Computed values

Formula & Case & Functional & Remark & Result \\
\hline
hexagonal gallium mononitride & N$_{Ga}$, net spin 1 μB at charge +3 and 0 μB at charge +2 & DD-r2SCAN & such values missed their lab check & vertical optical emission energy, conduction band to defect, charge +3 before capture 2.36 eV; vertical absorption energy for exciting a valence band electron to the defect at charge +3 1.33 eV \\
m-hafnium dioxide & Co$_{Hf}$, net spin 4 μB at charge -1 and 3 μB at charge -2 & r²SCAN & such energies were too low in their lab check & vertical optical emission energy, conduction band to defect, charge -1 before capture 1.94 eV; E$_{opt}$ (vertical), electron photoionization to the conduction band from charge -2 3.59 eV \\